Computed values

Formula; Symmetry; System; Functional; Average isomer shift relative to CaSnO3 or SnO2 [mm/s]
TaNb12Sn3 intermetallic; Pmmm; 119Sn Mössbauer spectrum; r²SCAN; 1.42
aluminum tin sulfide (Al2Sn2S5); Pna21; 119Sn Mössbauer spectrum; r²SCAN; 3.51
Sr3Mg7Sn4 intermetallic; C2/m; 119Sn Mössbauer spectrum; r²SCAN; 1.86
CaPdSn4 intermetallic; P21/m; 119Sn Mössbauer spectrum; r²SCAN; 2.41